- the reaction CH2C(O)CHC(CH)O* + O* → CH2C(O)CHC(C)O* + OH* on Ru(0001): rev-vdW-DF2 (remark: not checked against measurements) reaction energy for separately adsorbed reactants and products 0.53 eV
- scission of surface-bound CHCHCHCCCHO into surface-bound CHCCCHO and C2H2 on Mo(110): optB88-vdW//rev-vdW-DF2 (remark: not checked against measurements) reaction energy for separately adsorbed reactants and products -0.84 eV